{"compound": "α-quartz silicon dioxide", "system": "B at an interstitial site (B_{i}), net spin 1 μB at charge +2 and 0 μB at charge +1, in a metastable form at charge +1", "method": "HSE06 + one-dimensional multiphonon theory", "remark": "one charge is never the lowest (negative U); one vibration describes it poorly; the repulsion is overstated; such values missed their lab check badly, and real capture can be far faster", "direct multiphonon capture cross-section at 300 K (hole capture at charge +1) [cm²]": 1e-24, "direct multiphonon capture cross-section at 450 K (hole capture at charge +1) [cm²]": 2.3e-23, "direct multiphonon capture coefficient at 300 K (hole capture at charge +1) [cm³/s]": 5.8e-18}
{"compound": "bare molybdenum (110) substrate", "system": "band of the Si-C stretch of CH3 bonded to Si (one mode per cell) at the reacting site before the step F* + SiMe3* → SiMe3F (earlier: SiMe3F dissociates at its bond to F), 1.1 nm² cell", "method": "rev-vdW-DF2", "remark": "not checked against measurements", "infrared intensity (per cell, field normal to the surface) [km/mol]": 2.1}
{"compound": "a-In-Ga-O (cation ratio In:Ga = 2:1)", "system": "H atom (neighbours Ga at 1.59 Å (which has 3 O), In at 2.16 Å (5 O); nearest O at 2.31 and 2.36 Å) at an O vacancy with one H 2.7 Å away (charge 0; as H on metal; the missing O was bonded to 2 In and 2 Ga; the metals nearest to the vacant site are In at 1.9 Å, Ga at 2.1 Å, In at 2.2 Å, Ga at 2.5 Å and Ga at 3.6 Å)", "method": "r2SCAN meta-GGA", "remark": "a learned potential made the glass; this form is never the stable one in HSE06", "net s spin on the atom (in its PAW sphere) [electrons]": 0.022}
{"compound": "bare iridium (111) substrate", "system": "band of the skeletal bend at N bonded to two C, Ir and Ti (mixed with the skeletal bend at Ti bonded to three Ir and three N; the lower in wavenumber of 2 such; 2 modes per cell) at the reacting site after the step Ti(NMe2)4 → Ti(NMe2)3* + NMe2*, 1.0 nm² cell", "method": "r²SCAN+rVV10", "remark": "such values missed their lab check in r2SCAN+rVV10; the product may have lower forms", "harmonic wavenumber of the band's lowest mode [cm-1]": 468, "harmonic wavenumber of the band's highest mode [cm-1]": 477}
{"compound": "Ge–O bond cleavage in Ge(OH)3-OSiH3, a cluster model of oxidized SiGe, via acidic hydrolysis with H3O⁺ in aqueous solution", "system": "6 further explicit waters, etchant at 1 mol/L, associative path", "method": "ωB97M-V/SMD//B3LYP-D4", "remark": "this method missed its lab check; probably too high, as the hydronium must stay beside the bond", "electronic energy of the reactant complex relative to the separated reactants [kJ/mol]": -57.6, "electronic energy of the first transition state relative to the separated reactants (Ge-O forms) [kJ/mol]": -35.1, "electronic energy of the first intermediate relative to the separated reactants (adduct) [kJ/mol]": -45.5, "electronic energy of the second transition state relative to the separated reactants (2 H transfers) [kJ/mol]": -25.3, "electronic energy of the second intermediate relative to the separated reactants (adduct) [kJ/mol]": -30.2, "electronic energy of the third transition state relative to the separated reactants (Ge-O breaks and 2 H transfers) [kJ/mol]": -17.7}
{"compound": "decomposition of *SiH3SiH2SiH2 to *SiH3SiH2 and *SiH2 over ScSi(010) terminated by both Sc and Si (lattice constants c < a < b)", "method": "RPBE//rev-vdW-DF2", "remark": "not checked against measurements; an adsorbate has partly split", "reaction energy (each species adsorbed separately) [eV]": -0.51}
{"compound": "the aqueous cleavage of the Si-N bond of Si(NH2)(OH)2-NHSiH3 (a cluster model of silicon nitride) by HO2⁻ (keeping its O-O bond)", "system": "3 further explicit waters, etchant at 1 mol/L, an alternative to the lowest path found, associative path", "method": "r²SCAN-D4/SMD//B3LYP-D4", "remark": "this method missed its lab check; ωB97M-V's Si-N barriers are far below those from measured etch rates", "Gibbs energy barrier at 25 °C (largest rise from the reactants or any minimum reached first) [kJ/mol]": 46.4}
{"compound": "InMe3 adsorbed on hydroxylated monoclinic ZrO2(001), with 7.5 bridging OH per nm²", "system": "coverage 0.93 per nm², intact", "method": "r²SCAN+rVV10", "remark": "not checked against measurements", "adsorption energy (negative if bound) [eV]": -1.18}
{"compound": "hexafluoroacetylacetone (enol) adsorbed on hydroxylated β-Ga2O3(010), with 5.8 terminal OH and 5.8 bridging OH per nm²", "system": "coverage 0.73 per nm², intact", "method": "r²SCAN+rVV10", "shortest bond from adsorbate O to surface Ga [Å]": 1.94, "shortest bond from adsorbate C to surface O [Å]": 1.42, "shortest hydrogen bond (O-H···O, from the surface's H to the acceptor) [Å]": 2.21, "largest change in C-C bond length on adsorption [Å]": 0.121, "largest change in C-O bond length on adsorption [Å]": 0.099, "largest change in O-H bond length on adsorption [Å]": -0.046}
{"compound": "Ru(0001), with a quarter layer of O in hcp hollows (2×2)", "system": "N atom (in C8H20N2Si; bonded to 2 C and Si) of reacted SiH2(NEt2)2 (split into C8H20N2Si (on O and Ru) and 2 × H (on Ru)), coverage 0.57 per nm²", "method": "r²SCAN+rVV10", "remark": "other products may be lower", "shortest bond length N-C [Å]": 1.46, "longest bond length N-C [Å]": 1.47, "bond length N-Si [Å]": 1.72, "height above the adsorbate-free surface's top heavy atom [Å]": 2.2}
{"compound": "amorphous SiO2 with one OH group per six Si atoms (Si36O75H6 model)", "system": "reaction Si-OH + CH3OH → Si-OCH3 + H2O of one molecule with one Si-OH bond, at one 1.61 Å bond picked as typical, with the attacked Si bonded to 4 O, and the leaving O to 1 H and 1 Si at an angle of 127° to the bond", "method": "r²SCAN on r²SCAN+rVV10 geometries", "remark": "barely checked against measurements; the glass is a bond-switching model; probably about 0.2 eV too low, to judge by coupled cluster on molecules; the highest of 2 saddles; a higher saddle may lie on the way", "transition-state energy (relative to the free gas and the empty glass) [eV]": 1.38, "activation barrier (from the molecule's lowest state beside the bond) [eV]": 1.56}
{"compound": "α-quartz germania", "space_group": "P3121, No. 152", "system": "H–H complex (H_{i}–H_{i}), charge 0", "method": "r2SCAN meta-GGA", "Bader charge of Ge (mean over 2 atoms 3.1 Å from the defect's centre) [e]": 2.52, "Bader charge of Ge (one atom 3.6 Å from the defect's centre) [e]": 2.52, "Bader charge of O (mean over 2 atoms 4.6 Å from the defect's centre) [e]": -1.26, "Bader charge of O (one atom 5.0 Å from the defect's centre) [e]": -1.26}
{"compound": "surface dissociation step HfHCl2* + * → HfCl2* + H* on Hf/N-terminated HfN(100)", "method": "rev-vdW-DF2", "remark": "this method missed its lab check", "activation barrier from the adsorbed reactant [eV]": 0.78}
{"compound": "InAl3P4", "space_group": "P-43m, No. 215", "system": "Ca substitutional on Al (Ca_{Al}), an ordered alloy", "method": "HSE06 hybrid DFT", "remark": "not converged with the cell's size; not checked against measurements", "emission width at 300 K (electron capture at charge 0) [eV]": 0.30}
{"compound": "zircon-type hafnium orthosilicate", "system": "Si–B complex (Si_{Hf}–B_{Si}), charge -1, atom: O with 1 B at 1.45 Å and 2 Hf at 2.11 to 2.19 Å, 1.4 Å from the defect", "method": "HSE06 ΔSCF on r²SCAN geometries", "remark": "such values missed their lab check", "core-level O 1s binding-energy shift (relative to the perfect crystal) [eV]": -0.75}
{"compound": "Ga dangling bond back-bonded to three N atoms near the Al2O3/Al0.25Ga0.75N(0001) interface", "system": "0.9 Å into the Al0.25Ga0.75N from interface 1, the Ga face, (0001), of Al0.25Ga0.75N against Al2O3, total charge 0, reaction: among the atoms of Ga-F + H2O, a step that breaks Ga-F, O-Al, Al-F and O-H and forms O-H, Al-O and Al-F", "method": "HISS", "remark": "one path at one site in one model; the reactants have a lower arrangement; not checked against measurements", "energy of the initial state relative to the neutral passivated site alone and H2O in the gas [eV]": 0.68}
{"compound": "Ba/Nb co-substituted Pca2₁ Hf0.5Zr0.5O2 (Ba on 6.25% of cation sites, Nb on 12.5% of cation sites)", "system": "stress-free, one quasi-random Hf13Zr13Nb4Ba2O64 cell", "method": "r²SCAN+rVV10", "remark": "not checked against measurements", "lattice constant a [Å]": 5.289, "lattice constant b [Å]": 5.078, "lattice constant c [Å]": 5.087}
{"compound": "Si2Cl6 adsorbed on a free monolayer of WS2", "system": "coverage 0.72 per nm², intact", "method": "r²SCAN+rVV10", "remark": "not checked against measurements", "adsorption energy (negative if bound) [eV]": -0.47}
{"compound": "rearranged form of amorphous Al2O3 with F, then modified (O replaced by 2 F: 0.9 per nm²)", "system": "recoil ejection of AlF from the surface, kick along the outward normal to the group AlF as a whole with ligands that it shared with its neighbours, which has 3 Al-O, 1 Al-F and 1 F-Al bonds to the surface and whose Al lies 3.95 Å below the highest atom, 1.11 nm² cell at 0 K", "method": "r2SCAN meta-GGA", "remark": "not checked against measurements; a learned potential made the glass", "frozen-atom removal energy (to take neutral AlF far away with every atom frozen) [eV]": 14.20}
{"compound": "MgZnO2", "space_group": "Pmc21, No. 26", "system": "Re substitutional on Mg (Re_{Mg}), an ordered alloy", "method": "r²SCAN with HSE06 band edges", "highest stable charge [e]": 4, "lowest stable charge [e]": 0.00}
{"compound": "baddeleyite-type hafnia", "system": "W–Lu complex (W_{Hf}–Lu_{Hf}), charge 0, spin 1/2, about C1 symmetry, nucleus: O with 1 W at 1.96 Å, 1 Hf at 2.04 Å and 1 Lu at 2.17 Å, 1.96 Å from the atom with the most spin", "method": "PBEsol on HSE06 geometries", "isotropic ¹⁷O hyperfine coupling a [MHz]": 1.85, "axial ¹⁷O hyperfine coupling b (A∥ = a + 2b) [MHz]": -3.86, "quadrupole coupling eQVzz/h of ¹⁷O [MHz]": -2.61, "net spin on the atom (in its Voronoi cell) [electrons]": 0.031}
{"compound": "Si0.5Ge0.5 grown pseudomorphically on Si(001)", "system": "Ge atom (bonded to 1 Si at 2.40 Å and 2 Ge at 2.44 to 2.58 Å; 2.1 Å from the defect's centre; 6.4 Å into the Si0.5Ge0.5 from the interface) at a Si vacancy (charge 0; 4.9 Å into the Si0.5Ge0.5 from the interface) in a stack", "method": "HSE06 ΔSCF", "remark": "atoms' shifts narrowly missed their lab check; one small model of the interface", "core-level Ge 2p binding-energy shift (relative to the mean line inside the Si0.5Ge0.5 without the defect) [eV]": -0.08}
{"compound": "V_Si near the SiO2/Si(111) interface", "system": "4.9 Å into the Si from interface 1, at a site bonded to 4 Si", "method": "TASK", "remark": "one site in one model; a nearby site is lower; a lower state of another sort isn't counted; the defect moves or rebonds away from this site; the same calculation in HSE06 missed its lab check", "effective correlation energy U (charge -1) [eV]": 0.30}
{"compound": "the reaction SiH3N(CH3)2* → SiH2N(CH3)2* + H* on Si-terminated tetragonal WSi2(112) precovered with 4.0 N(CH3)2 per nm²", "system": "1.24 nm² cell", "method": "r²SCAN+rVV10//rev-vdW-DF2", "remark": "the same calculation in rev-vdW-DF2 missed its lab check on clean surfaces' barriers", "activation barrier from the adsorbed reactant [eV]": 1.19, "energy of the transition state relative to the gas-phase reactant [eV]": 0.78}